At the DFT-r2SCAN level, SnSiO3 [P2/c] shows a lowest ω_opt(Γ) (< 0 if imaginary) of 34.11 cm^-1.